1. Mg3Hg4Se2Te5 (space group R3m), at 4 GPa: PBEsol mean atomic volume 29.5 Å^3/atom
2. ordered Hf₀.₇₅Ti₀.₂₅O₂ (space group Pm-3m): LDA mean atomic volume 10.0 Å^3/atom
3. Pt₂USi₂ (space group P4/nmm): r2SCAN calculated band gap E_g 0.00 eV [measured: band gap = 0 eV (CaBe2Ge2 type, a metal, no gap)]
4. In₂NiCu₂Ag₃ (space group R3m), at 5 GPa: r2SCAN DOS within ~0.2 eV of E_F 0.278 states/eV per atom